DFT results

Within r2SCAN, Mn$_{2}$Pd$_{5}$Cu [Cmmm] (remark: the magnetic order is undecided) is found to have a maximum magnetic moment on an individual atom of 4.13 Bohr magnetons, a μ$_{0M}$ of 0.00 T, a Fermi-level spin polarization magnitude of 0.00 % and a ferromagnetic stabilization energy relative to the lowest competing magnetic order of -1 meV per magnetic atom.
Li$_{5}$Fe$_{7}$O$_{12}$ [C2] was studied in r²SCAN+U, where its maximum magnetic moment on an individual atom equals 3.96 Bohr magnetons, its μ$_{0M}$ equals 0.69 T and its ferromagnetic stabilization energy relative to the lowest competing magnetic order equals -61 meV per magnetic atom.